formula & symmetry & system & theory & remark & theoretical band gap [eV] \\
\hline
As$_2$K$_2$Pt & Cmcm, #63 & - & LDA & doubtful: the gap is so narrow that the bands may be crossed or inverted & 0.09 \\
(11-20)-oriented CuSbYb surface & P6$_3$mc, #186 & 4.5 Å slab & r²SCAN & 4f levels left out & 0.86 \\
Ti6Bi2P & - & (10-10) film, about 12 Å thick (on the ordered crystal's own axes), with Zr for the outermost Ti & LDA & - & 0.00 \\
(100)-oriented Ca$_2$Pt$_2$Sn surface & Immm, #71 & 6.7 Å slab & HSE & - & 0.00 \\
(010)-oriented Al$_2$AsGa$_2$Sb$_3$ surface & Cm, #8 & 8.5 Å slab & HSE & - & 1.35 \\
SrO4Cl2 & Ccce & sheet, 2 layers & r²SCAN+D3(BJ) & - & 3.01 \\
O$_4$Sr$_2$W & Fmmm, #69 & - & GGA-PBEsol & - & 0.00 \\
(10-10)-oriented CrV$_5$ surface & P6$_3$/mmc, #194 & 12.8 Å slab & HSE12s & - & 0.00 \\
AlAs$_2$In$_4$Sb$_3$ & Imm2, #44 & - & LDA & - & 0.00 \\
TiCoNi2Al2 & Cmmm & (010) surface, 12.4 Å film & vdW-DF2 & - & 0.00 \\
(10-10)-oriented In$_2$La$_6$Sb surface & P-62m, #189 & 22.6 Å slab & GGA-PBEsol & - & 0.00 \\
Ag$_2$BiInSn & P3m1, #156 & - & AM05 & - & 0.00 \\